crystal; space group; case; theory; remark; result
copper (Cu); Fm-3m, no. 225; cleavage along a (100) plane doped with Zr at Cu sites, 3.92 Zr atoms/nm² (1 per 4 primitive surface cells), charge-neutral supercell, cleaved between atomic layers 1.79 Å apart; DFT-r2SCAN; not checked against measurements; relaxed work of separation W_sep (both surfaces combined) 3.12 J m⁻²
tantalum(III) nitride (TaN); P-6m2, no. 187; cleavage fracture on (01-12) planes, WC-type structure, cut between atomic planes 0.42 Å apart, with N outermost on one side and Ta on the other, reconstructed in a cell of 2.94 × 11.69 Å; DFT-r2SCAN; "not checked against measurements; r2SCAN probably overstates the clean faces' magnetism"; work of cleavage into two relaxed surfaces with the energetically most favourable structure found at the r2SCAN level 6.45 J m⁻²